At the PBEsol+DMFT level, a RuIr<sub>3</sub>Co(100) slab (C2/m, no. 12) (9.7 Å thick layer) shows a largest long-lived d-shell local moment in the paramagnetic state of 0.917 Bohr magnetons, a largest unscreened (instantaneous) d-shell local moment of 1.692 Bohr magnetons and a quasiparticle mass renormalisation of 1.576. At the PBEsol+DMFT level, infinite-layer CaCuO<sub>2</sub> shows a largest long-lived d-shell local moment in the paramagnetic state of 0.234 Bohr magnetons, a largest unscreened (instantaneous) d-shell local moment of 0.792 Bohr magnetons and a quasiparticle mass renormalisation of 2.077. According to PBEsol+DMFT, TaVB<sub>2</sub> (Pm, no. 6) has a largest long-lived d-shell local moment in the paramagnetic state of 0.039 Bohr magnetons, a largest unscreened (instantaneous) d-shell local moment of 1.752 Bohr magnetons and a quasiparticle mass renormalisation of 1.123. At the PBEsol+DMFT level, a Nb<sub>4</sub>CrN<sub>5</sub>(001) slab (I4/m, no. 87) (4.3 Å thick layer) shows a largest long-lived d-shell local moment in the paramagnetic state of 4.121 Bohr magnetons and a largest unscreened (instantaneous) d-shell local moment of 4.236 Bohr magnetons. At the PBEsol+DMFT level, MgAg2TiS4 (I-4) shows a largest long-lived d-shell local moment in the paramagnetic state of 0.000 Bohr magnetons and a largest unscreened (instantaneous) d-shell local moment of 1.474 Bohr magnetons. According to PBEsol+DMFT, FeCo<sub>2</sub>F<sub>6</sub> (P-31m, no. 162) has a largest long-lived d-shell local moment in the paramagnetic state of 3.897 Bohr magnetons and a largest unscreened (instantaneous) d-shell local moment of 3.910 Bohr magnetons. At the PBEsol+DMFT level, LT-TiPtGe shows a largest long-lived d-shell local moment in the paramagnetic state of 0.000 Bohr magnetons and a largest unscreened (instantaneous) d-shell local moment of 1.574 Bohr magnetons. According to PBEsol+DMFT, FeNi2 (P-62m) has a largest long-lived d-shell local moment in the paramagnetic state of 2.377 Bohr magnetons and a largest unscreened (instantaneous) d-shell local moment of 2.662 Bohr magnetons. According to PBEsol+DMFT, CoCrAs2 (Pmn21) has a largest long-lived d-shell local moment in the paramagnetic state of 1.824 Bohr magnetons and a largest unscreened (instantaneous) d-shell local moment of 2.533 Bohr magnetons. At the PBEsol+DMFT level, PtPd<sub>2</sub>Ni<sub>4</sub> (R3m, no. 160) shows a largest long-lived d-shell local moment in the paramagnetic state of 0.667 Bohr magnetons and a largest unscreened (instantaneous) d-shell local moment of 1.065 Bohr magnetons. According to PBEsol+DMFT, a TaWMo<sub>2</sub>(010) slab (Immm, no. 71) (4.5 Å thick layer) has a largest long-lived d-shell local moment in the paramagnetic state of 0.140 Bohr magnetons, a largest unscreened (instantaneous) d-shell local moment of 1.776 Bohr magnetons and a quasiparticle mass renormalisation of 1.071. According to PBEsol+DMFT, TaNb<sub>5</sub>Co<sub>7</sub> (R3m, no. 160) has a largest long-lived d-shell local moment in the paramagnetic state of 0.372 Bohr magnetons and a largest unscreened (instantaneous) d-shell local moment of 1.753 Bohr magnetons. At the PBEsol+DMFT level, FePtCo2Mn8 (Pm) shows a largest long-lived d-shell local moment in the paramagnetic state of 1.277 Bohr magnetons, a largest unscreened (instantaneous) d-shell local moment of 2.413 Bohr magnetons and a quasiparticle mass renormalisation of 2.369. According to PBEsol+DMFT, RbMnAs (P4/nmm) has a largest long-lived d-shell local moment in the paramagnetic state of 3.327 Bohr magnetons and a largest unscreened (instantaneous) d-shell local moment of 3.535 Bohr magnetons. At the PBEsol+DMFT level, a 2D slab of NiCuS<sub>4</sub> (C2/c, no. 15) (1 ML) shows a largest long-lived d-shell local moment in the paramagnetic state of 0.110 Bohr magnetons, a largest unscreened (instantaneous) d-shell local moment of 1.005 Bohr magnetons and a quasiparticle mass renormalisation of 1.113. According to PBEsol+DMFT, a MnSe<sub>2</sub>O<sub>5</sub>(001) slab (C2/c, no. 15) (10.2 Å thick layer) has a largest long-lived d-shell local moment in the paramagnetic state of 4.862 Bohr magnetons and a largest unscreened (instantaneous) d-shell local moment of 4.876 Bohr magnetons. At the PBEsol+DMFT level, a 2D slab of NiSe<sub>2</sub> (P-3m1, no. 164) (2 layers thick) shows a largest long-lived d-shell local moment in the paramagnetic state of 0.080 Bohr magnetons, a largest unscreened (instantaneous) d-shell local moment of 1.094 Bohr magnetons and a quasiparticle mass renormalisation of 1.136. According to PBEsol+DMFT, Mn<sub>2</sub>Co<sub>4</sub>Ga<sub>2</sub>C (I4/mmm, no. 139) has a largest long-lived d-shell local moment in the paramagnetic state of 2.488 Bohr magnetons and a largest unscreened (instantaneous) d-shell local moment of 2.923 Bohr magnetons. At the PBEsol+DMFT level, a GdFe<sub>2</sub>B<sub>2</sub>(100) slab (I4/mmm, no. 139) (3.6 Å thick layer) shows a largest long-lived d-shell local moment in the paramagnetic state of 1.569 Bohr magnetons, a largest unscreened (instantaneous) d-shell local moment of 2.226 Bohr magnetons and a quasiparticle mass renormalisation of 3.533. According to PBEsol+DMFT, Al on the Ga site (AlGa) in Mn<sub>2</sub>ZnGa (P4/mmm, no. 123) (1 out of 8) has a largest long-lived d-shell local moment in the paramagnetic state of 2.995 Bohr magnetons and a largest unscreened (instantaneous) d-shell local moment of 3.267 Bohr magnetons. At the PBEsol+DMFT level, a CoCuAl<sub>2</sub>(110) slab (Fm-3m, no. 225) (6.1 Å thick layer) shows a largest long-lived d-shell local moment in the paramagnetic state of 0.328 Bohr magnetons, a largest unscreened (instantaneous) d-shell local moment of 1.386 Bohr magnetons and a quasiparticle mass renormalisation of 1.470. According to PBEsol+DMFT, a neutral vacancy on the S sublattice (v<sub>S</sub>) (site 3 of 6) in Mo<sub>3</sub>VS<sub>6</sub>Se<sub>2</sub> (P3m1, no. 156) (36-site supercell) has a largest long-lived d-shell local moment in the paramagnetic state of 0.521 Bohr magnetons and a largest unscreened (instantaneous) d-shell local moment of 1.831 Bohr magnetons. According to PBEsol+DMFT, MnFe<sub>2</sub>Ni<sub>3</sub> (C2/m, no. 12) has a largest long-lived d-shell local moment in the paramagnetic state of 3.371 Bohr magnetons and a largest unscreened (instantaneous) d-shell local moment of 3.571 Bohr magnetons. According to PBEsol+DMFT, the (100) surface of PrRh2Si2 (I4/mmm) (4.0-Å-thick slab) has a largest long-lived d-shell local moment in the paramagnetic state of 0.065 Bohr magnetons, a largest unscreened (instantaneous) d-shell local moment of 1.140 Bohr magnetons and a quasiparticle mass renormalisation of 1.037.